Calculated properties

Q: What does HSE06 give for As on N's site next to Mn on Ga's site in wurtzite GaN (space group P63mc) (charge 0, spin 2, about C3v symmetry, nucleus: Ga with 4 N at 1.92 to 1.99 Å, 2.8 Å from the atom with the most spin, mean of 3 alike)?
A: The quadrupole coupling eQVzz/h of ⁶⁹Ga is 10.9 MHz, the field-gradient asymmetry η is 0.73, the net spin on the atom (in its Voronoi cell) is 0.003 electrons, the net s spin on the atom (in its PAW sphere) is 0.001 electrons, the net p spin on the atom (in its PAW sphere) is -0.002 electrons and the net d spin on the atom (in its PAW sphere) is 0.003 electrons.